Calculated properties

[MACE-MPA-0 (machine-learned potential)] Ti5Rh4Al in P4/mmm: volume per atom = 15.1 Å³/atom
[PBEsol] Ca3Zn3BiSb2H3 in R3: polycrystalline longitudinal sound velocity = 4.034 km s⁻¹, aggregate shear-wave velocity VS = 2.352 km s⁻¹, θD^el = 289.8 K
[PET-MAD-S 1.6 (machine-learned potential)] ZnCuIrSr in R3m, #160, under uniaxial strain of -1.5% in the [1-100] direction (remark: without LO-TO splitting): top zone-centre optical mode = 249 cm-1
[PBEsol+DMFT] GaVF6 in R-3, #148, +0.75% isotropic strain within the (0001) plane: maximum dynamically screened moment of a d shell in the paramagnetic state = 1.968 Bohr magnetons, maximum instantaneous local moment of a d shell = 2.081 Bohr magnetons
[PBEsol] Ga3AlN2Sb2 in P3m1, #156: formation energy = -0.08 eV atom⁻¹
[PET-OMat-S (machine-learned potential)] Hg2Cd3Se5 in R3m, #160, -1% isotropic strain within the (10-10) plane: wavenumber of the lowest-lying optical phonon at the Brillouin zone centre (negative if imaginary) = 17.70 cm-1
[r²SCAN+D3(BJ)] GaN (gallium nitride) in P63/mmc, #194: calculated bandgap = 1.81 eV; vs experiment: GaN (cubic): band gap = 3.28 eV (direct, extrapolated to 0 K)
[PBEsol] Ba4Ge2SeS7 in P1, on the lattice of Ba4Si2SeS7: low-frequency dielectric constant = 15.6
[SCAN] AlAuMg4 in I422, #97: formation energy = -0.37 eV atom⁻¹
[AM05] Zn7CaS5Se3 in P3m1, #156 (remark: doubtful: it includes the strain energy of another functional's geometry): formation energy = -0.80 eV atom⁻¹
[r2SCAN] NbP (niobium phosphide) in R3m, #160: ρ_calc = 6.361 g/cm3, ⟨dNN⟩ = 2.527 Å, lattice parameter a = 3.426 Å, c-axis lattice parameter = 19.09 Å, mean distance between the niobium site and the 6 closest atoms = 2.538 Å; vs experiment: NbP (tetragonal, I41md): density = 6.5 g/cm³ (298 K)
[HSE06] MgAs2O6 in C2/m, #12: wavenumber of the lowest-lying optical phonon at the Brillouin zone centre (negative if imaginary) = 41.71 cm-1
[r2SCAN] Ba2HFI2 in P-4m2, #115: wavenumber of the lowest-lying optical phonon at the Brillouin zone centre (negative if imaginary) = 64.60 cm-1, average ε∞ = 3.821, n∞ (orientational average) = 1.955, refractive index difference ne − no = -0.013
[r2SCAN] LaAlSeS in Pm: highest phonon frequency at q = 0 for the cell used in the calculation = 341.3 cm-1, ΔH_mix relative to LaAlSe2 (Pm) and LaAlS2 (Pm) = 29.12 meV per atom
[PBEsol] Ga2In3P2Sb3 in C2, #5, +1.6% isotropic strain within the (010) plane: volume per atom = 28.6 Å³/atom
[HSE06] Ga3InSb4 in Cm, #8: CBM effective mass = 0.03 m0